## pristine Ru(0001), band of the symmetric Co-C stretch of CH bonded to two C and Co (one mode per cell) at the reacting site after the step CoCp(CO)2 → Co(C5H5)(CO)* + CO*, cell covering 1.0 square nanometres
DFT-PBEsol results
remark: the product may have lower forms
average length of the stretching bonds: 2.051 Å

## hydroxyl-covered wurtzite-type ZnO(0001) bearing 5.6 bridge-bonded OH groups per square nanometer, surface O atom (bonded to H and Zn, and to Si of the adsorbate; donating an H bond to O; 0.6 Å above the adsorbate-free surface's top heavy atom) beside intact adsorbed SiF4, surface concentration Γ = 0.92 nm⁻²
r2SCAN on r2SCAN+rVV10 geometries results
remark: the slab has an unscreened polarization field; a bond of the surface opens
ground-state Bader charge of O: -1.46 e
final-state Bader charge of O, including the core-hole charge: -0.94 e

## clean W(110) + 21.2 F/nm², recoil ejection of F from the surface, outermost F atom with 1 F-W bond to the surface, 6.779 eV recoil along the outward surface normal, 0.85 nm² cell, 0 K, single trajectory
r2SCAN molecular dynamics results
ΔE_pot(t = 6.86 fs): 1.95 eV
ΔE_pot(t = 15.55 fs): 3.98 eV
ΔE_pot(t = 27.18 fs): 5.10 eV
ΔE_pot(t = 39.39 fs): 5.44 eV
ΔE_pot(t = 56.79 fs): 5.45 eV

## CuCl on the C₂H₅-modified CuAl₂(001) slab (θ phase, aluminum termination, initial C₂H₅ surface density 6.2 per nm²), 1.46 nm² of surface per periodic cell
optB88-vdW//rev-vdW-DF2 results
remark: the same calculation in rev-vdW-DF2 missed its lab check on clean surfaces; the surface itself rearranges; the layer has a lower arrangement that the search missed
E_ad (negative = bound): -2.50 eV